Computed values

formula, symmetry, case, functional, remark, result, observed
RhCoPtAl intermetallic, "Pmmm, No. 47", spins parallel, HSE06, doubtful, largest spin moment on one atom 2.354 μB, -
Y2TaNbSn2, P-4m2, +3% shear strain between [110] and [001], HISS, -, density of states within about 0.2 eV of the Fermi level 0.802 states/eV per atom; energy relative to the unstrained cell 3.766 meV/atom; shear stress 1.697 GPa, -
scandium cobalt gallium germanide Sc3CoGa3Ge2, "P-62m, No. 189", -, AM05, -, density of states within about 0.2 eV of the Fermi level 0.316 states/eV per atom, -
Se2S, "P21, No. 4", -1.2% biaxial strain in the (001) plane, HSE06+D3, -, longest distance from Se to its first shell of neighbours 2.348 Å; strain normal to the (001) plane 0.122 %, -
C48H20I4, P-1, -, OFR2, doubtful: it includes the strain energy of another functional's geometry, formation energy 0.04 eV per atom, -
tungsten niobium sulfide WNbS4, "P-6m2, No. 187", -, PET-OMAD-S (machine-learned potential), doubtful: it includes the strain energy of another functional's geometry, formation energy -1.00 eV per atom, -
ZrRh8 intermetallic, "I4/mmm, No. 139", -, GGA-PBEsol, -, density of states within about 0.2 eV of the Fermi level 1.369 states/eV per atom, -
CoCu5 intermetallic, "P2/m, No. 10", -, r²SCAN, -, net magnetic moment 0.30 μB per atom, -
Y3Te2Se2, "C2/m, No. 12", -, HSE06, -, calculated band gap 0.00 eV, -
zinc scandium oxide ZnSc2O, "R-3m, No. 166", on the lattice of MgSc2O, GGA-PBEsol, -, elastic constant C13 21.06 GPa; elastic constant C33 81.44 GPa; elastic constant C44 26.97 GPa; Poisson's ratio (Hill average) 0.234; longitudinal speed of sound in a polycrystal 4.867 km/s; transverse speed of sound in a polycrystal 2.867 km/s, -
barium aluminum zirconium oxide BaAl2Zr2O8, "P-3, No. 147", -, HSE06, -, calculated band gap 5.82 eV, -
Cu2SnTe3, Cc, P1 order, GGA-PBEsol, -, formation energy -0.10 eV per atom, "Cu2SnTe3 (phase not stated): formation enthalpy = -118.7 kJ/mol (298 K, EMF)"
NbAg4 intermetallic, "C2/m, No. 12", on the lattice of VAg4, GGA-PBEsol, -, density of states within about 0.4 eV of the Fermi level 0.831 states/eV per atom, -
CaY3Al8 intermetallic, "R3m, No. 160", -, TASK, -, density of states within about 0.4 eV of the Fermi level 0.447 states/eV per atom, -
RbIBr2, "R-3m, No. 166", -, PBEsol+D3, -, lowest optical phonon at the zone centre (negative if imaginary) 35.85 cm⁻¹, -
sodium mercury tin chloride Na2HgSnCl6, "R3, No. 146", -, G0W0+BSE, -, binding energy of the lowest direct exciton 0.655 eV; energy of the lowest bright exciton 3.248 eV; refractive index at 589 nm with excitons 2.116, -